Simulation summary

Ta4Ba5O15 [P-3m1], Sn_{Ta} (3-fold site), 1 in 4 / r²SCAN-L / calculated widest gap near the Fermi level: 2.623 eV / calculated gap between filled and empty levels: 0.000 eV [measured: undoped Ta4Ba5O15 (hexagonal layered perovskite, P-3m1): optical gap = 3.97 eV (powder, 298 K, UV-vis diffuse reflectance)]